Task: estimate the DFT-PBE result for the La₂Pd₄CdPb (10-10) surface (P-3m1, no. 164) (8.1 Å thin film).
Answer: density of states within about 0.2 eV of the Fermi level 0.671 states/eV per atom

Task: estimate the DFT-PBE result for the W₂MoSi₆ (001) surface (Fmmm, no. 69) (13.7 Å thin film).
Answer: density of states within about 0.2 eV of the Fermi level 0.434 states/eV per atom